1. N2O* → N2* + O* on Ru(0001) at a precoverage of 1.3 COD per nm², 1.59 nm² cell, cod: 1,5-cyclooctadiene: RPBE//rev-vdW-DF2 (remark: not checked against measurements) reaction energy for separately adsorbed reactants and products -2.99 eV
2. bilayer of H-WSeTe (Te-W-Se from the bottom) on H-WSeTe (Se-W-Te from the bottom) sliding from AbA BcB to AbA CaC stacking, sites lettered from the bottom, anions in capitals: r2SCAN+rVV10 (remark: this method missed its lab check) domain wall (DW) width (shear type, Frenkel-Kontorova estimate) 4.54 nm
3. clean (110) surface of molybdenum, band of the rock of CH3 bonded to C (mixed with the wag of CH2 bonded to C and Zn; the 4th highest in wavenumber of 5 such; 2 modes per cell) at the reacting site after the step ZnEt2 → ZnEt* + Et*, 1.1 nm² cell: r2SCAN+rVV10 (remark: the product may have lower forms) participation of the named motion in the band 63 %
4. clean (111) surface of nickel, surface Ni atom (bonded to 9 Ni, and to N of the adsorbate; 0.1 Å above the adsorbate-free surface's top heavy atom; one of 4 alike) beside the adsorbed product of the step N2H4 → NH2* + NH2* (N2H4 dissociates at its N-N bond), coverage 1.20 per nm²: RPBE ΔSCF on r2SCAN+rVV10 geometries (remark: its calibration, in a metal, may not carry over; the product may have lower forms; about the mean of a spin-split line) Ni 2p3/2 binding energy (referenced to the Fermi level, calibrated to one measured line) 852.17 eV
5. gas-phase formation of BH(CH3)2 and GeH3CH3 from B(CH3)3 and GeH4 via ligand exchange: transition-state theory with Eckart tunneling on CCSD(T)//ωB97X-D3(BJ) (remark: not checked against measurements; its basis overbinds saddles with such heavy atoms, so the barrier is probably too low) log10(k_∞/cm³ molecule⁻¹ s⁻¹) at 100 °C -34.2, log10(k_∞/cm³ molecule⁻¹ s⁻¹) at 200 °C -29.9, log10(k_∞/cm³ molecule⁻¹ s⁻¹) at 300 °C -27.0, log10(k_∞/cm³ molecule⁻¹ s⁻¹) at 400 °C -25.0
6. adsorbate-free Rh(111), reaction SiMe3* → SiMe2* + Me* (further dissociation; following SiMe3(NMe2) → SiMe3* + NMe2*; the grafted Si is bonded to one Rh of the surface), 0.99 nm² cell: transition-state theory on rev-vdW-DF2//r2SCAN+rVV10 (remark: not checked against measurements; its electronic state is in doubt; r2SCAN+rVV10's magnetism here may be an artefact) log10 of the rate coefficient for crossing the barrier, in s⁻¹, at 100 °C 10.6, log10 of the rate coefficient for crossing the barrier, in s⁻¹, at 200 °C 10.9, log10 of the rate coefficient for crossing the barrier, in s⁻¹, at 300 °C 11.1, log10 of the rate coefficient for crossing the barrier, in s⁻¹, at 400 °C 11.3
7. a-InGaZnO (In:Ga:Zn = 2:1:3), Zn atom (bonded to 4 O; to 5 O without the defect; 3.30 Å from the defect) at an O vacancy (charge 0; the missing O was bonded to 1 In and 2 Zn; nearest metals Zn at 1.2 Å, In at 1.8 Å, Zn at 2.5 Å, Zn at 3.3 Å and Zn at 3.3 Å): r²SCAN (remark: such values missed their lab check; a learned potential made the glass) ⁶⁷Zn quadrupolar coupling constant C_Q 14.6 MHz, quadrupolar asymmetry parameter η_Q 0.71
8. GaN, Cd_Ga–Mn_Ga complex, charge -1, spin 2, about Cs symmetry, nucleus: N with 1 Mn at 1.87 Å, 2 Ga at 1.90 Å and 1 Cd at 2.22 Å, 1.87 Å from the atom with the most spin: PBEsol on HSE06 geometries (remark: the sign means little, as η is near 1) ¹⁴N nuclear quadrupole coupling constant 1.01 MHz